Simulation summary

HSE06 with spin-orbit coupling where it matters gives orthorhombic InPrRa2Te5 (Cmc2_1) (carriers: both) (remark: without spin-orbit coupling) a CBM effective mass of 0.25 m0.
HSE06 gives tetragonal ordered Ba0.2Sr0.8TiO3 (P4/mmm) a volume of 12 Å³ per atom.